## CoGeTe(001) slab (#61), slab thickness = 16.5 Å
r2SCAN+rVV10 results
ionisation energy: 5.09 eV

## ordered Hg<sub>0.5</sub>Zn<sub>0.5</sub>Se(110) slab (#122), slab thickness = 6.3 Å
HLE16 results
ionisation energy: 7.11 eV

## Hf<sub>3</sub>S<sub>2</sub>SeTe<sub>3</sub> (#157), two-dimensional crystal, 3-layer stack
r2SCAN+D3(BJ) results
ionisation energy: 4.84 eV

## Sr<sub>2</sub>OTe(110) slab (#63), slab thickness = 12.2 Å
TASK results
ionisation energy: 4.37 eV

## In4HgSe3 (Pmn21), (010) surface, 8.0 Å film
DFT-r2SCAN results
ionisation energy: 4.22 eV

## BiSbSe<sub>3</sub> (#31), two-dimensional crystal, 1 monolayer
r2SCAN+D4 results
remark: doubtful
ionisation energy: 5.42 eV

## low-temperature orthorhombic sodium cyanide(001) slab (#59), slab thickness = 19.4 Å
DFT-PBEsol results
ionisation energy: 7.06 eV

## GaAl3BAs5 (R3m), (11-20) surface, 3.9 Å film
r2SCAN+D4 results
ionisation energy: 5.64 eV

## Ra<sub>2</sub>SrPo<sub>3</sub>(10-10) slab (#164), slab thickness = 13.1 Å
DFT-HSE06 results
remark: doubtful: the cell's symmetry or starting geometry may have kept it from a lower structure
ionisation energy: 4.07 eV

## ordered Mg<sub>0.2</sub>Zn<sub>0.8</sub>O(010) slab (#71), slab thickness = 6.4 Å
BLYP results
ionisation energy: 4.81 eV

## lead polonide(001) slab (#225), slab thickness = 16.4 Å
DFT-r2SCAN results
ionisation energy: 4.62 eV

## magnesium bismuthide, (0001)-oriented slab, approximately 14 Å thick
HSE12s results
ionisation energy: 5.39 eV

## Rb<sub>3</sub>BAs<sub>2</sub>(110) slab (#15), slab thickness = 13.0 Å
DFT-PBEsol results
ionisation energy: 2.74 eV

## ZnSi<sub>2</sub>O<sub>5</sub>(001) slab (#63), slab thickness = 14.6 Å
DFT-PBEsol results
ionisation energy: 7.38 eV

## ordered Mg<sub>0.2</sub>Hg<sub>0.6</sub>Zn<sub>0.2</sub>Te(11-20) slab (#160), slab thickness = 6.8 Å
WC results
ionisation energy: 5.16 eV

## ordered Mg<sub>0.5</sub>Hg<sub>0.5</sub>I(11-20) slab (#166), slab thickness = 12.3 Å
r2SCAN+rVV10 results
ionisation energy: 5.10 eV

## Pt3PdSe8 (R-3m), sheet, 2 layers
r2SCAN+D3(BJ) results
ionisation energy: 5.48 eV

## strontium zinc oxide(010) slab (#62), slab thickness = 5.0 Å
HLE16 results
ionisation energy: 5.03 eV

## CuC4N2H4Cl2, Cd substituting for Cu in a sheet, 1 in 4
DFT-r2SCAN results
ionisation energy: 5.94 eV

## CaAs<sub>2</sub>(010) slab (#62), slab thickness = 7.6 Å
DFT (LDA) results
ionisation energy: 4.16 eV

## MgCd<sub>2</sub>STe<sub>2</sub>(11-20) slab (#156), slab thickness = 11.0 Å
DFT (LDA) results
ionisation energy: 5.71 eV

## ordered In<sub>0.6</sub>Al<sub>0.4</sub>P<sub>0.8</sub>As<sub>0.2</sub>(010) slab (#44), slab thickness = 8.1 Å
DFT-r2SCAN results
ionisation energy: 5.41 eV

## PtTeSe<sub>4</sub> (#12), two-dimensional crystal, 1 monolayer
EV93 results
ionisation energy: 4.83 eV

## Pb<sub>3</sub>SSe<sub>2</sub>(010) slab (#15), slab thickness = 19.2 Å
r2SCAN+rVV10 results
ionisation energy: 4.47 eV